According to PET-OMat-S (machine-learned potential), orthorhombic PtPdSn8 (C222, No. 21) (-1% uniaxial strain along [100]) has an energy relative to the unstrained cell of 0.528 meV/atom and a uniaxial stress, positive in tension of -0.665 GPa. According to DFT-LDA, cubic ordered Zn0.25Cd0.75Te (P-43m, No. 215) (-1.2% uniaxial strain along [110]) has an energy relative to the unstrained cell of 0.782 meV/atom and a uniaxial stress, positive in tension of -0.596 GPa. According to DFT (PBEsol), orthorhombic Mg2CdZn3O6 (Pmmm, No. 47) (+1.6% biaxial strain in the (001) plane) has an energy relative to the unstrained cell of 4.711 meV/atom and a mean in-plane stress, positive in tension of 4.722 GPa. At the EAM (force field) level, cubic Fe4Co3Pd (Im-3m, No. 229) (+3.6% shear strain between [001] and [110]) shows an energy relative to the unstrained cell of 5.693 meV/atom and a shear stress of 4.295 GPa. According to r2SCAN+D4, a sheet of BiSbTe3 (-1.5% biaxial strain in its plane) has an energy relative to the unstrained cell of 3.906 meV/atom and a mean in-plane stress, positive in tension of -1.284 N/m. At the vdW-DF-cx level, Li2PbSn (P4/mmm) (-1.5% uniaxial strain along [110]) (remark: doubtful) shows an energy relative to the unstrained cell of 0.670 meV/atom. According to PET-OMat-S (machine-learned potential), TiSn3S4Te4 (R3m) (-2.4% biaxial strain in the (0001) plane) has an energy relative to the unstrained cell of 4.239 meV/atom and a mean in-plane stress, positive in tension of -1.019 GPa. According to SevenNet-0 (machine-learned potential), Ir2PtNiSi4 (Pm) (+1.5% uniaxial strain along [001]) has an energy relative to the unstrained cell of 0.780 meV/atom and a uniaxial stress, positive in tension of 1.216 GPa. At the RPBE level, rhombohedral ScInAl2O6 (R3, No. 146) (+2% biaxial strain in the (11-20) plane) shows an energy relative to the unstrained cell of 7.278 meV/atom and a mean in-plane stress, positive in tension of 5.375 GPa. At the PBE+D3(BJ) level, orthorhombic ordered LaCl1.5I1.5 (Amm2, No. 38) (+1.5% uniaxial strain along [100], other dimensions held) shows an energy relative to the unstrained cell of 1.144 meV/atom and a uniaxial stress, positive in tension of 0.745 GPa. According to DFT (PBEsol), orthorhombic Rb2PbO3 (Cmcm, No. 63) (+1.6% uniaxial strain along [100]) has an energy relative to the unstrained cell of 0.774 meV/atom and a uniaxial stress, positive in tension of 0.898 GPa. At the PET-MAD-S 1.6 (machine-learned potential) level, L12 PdCu3 (Pm-3m) (-4.5% biaxial strain in the (001) plane, other dimensions held) shows an energy relative to the unstrained cell of 57.06 meV/atom and a mean in-plane stress, positive in tension of -18.99 GPa. At the DFT (PBE) level, m-hafnium oxide (+2% biaxial strain in the (001) plane, other dimensions held) (remark: doubtful) shows an energy relative to the unstrained cell of 13.91 meV/atom. At the PET-OMAD-S (machine-learned potential) level, YSc4N5 (R-3m) (-1.5% biaxial strain in the (0001) plane) shows an energy relative to the unstrained cell of 7.860 meV/atom and a mean in-plane stress, positive in tension of -7.228 GPa. According to MACE-MPA-0 (machine-learned potential), cobalt chromite spinel (-2.4% biaxial strain in the (001) plane) has an energy relative to the unstrained cell of 8.917 meV/atom and a mean in-plane stress, positive in tension of -5.697 GPa. According to PBE+D3(BJ), monoclinic ordered Hf0.5Zr0.5Cl4 (P2, No. 3) (+2% biaxial strain in the (100) plane) has an energy relative to the unstrained cell of 0.343 meV/atom and a mean in-plane stress, positive in tension of 0.360 GPa.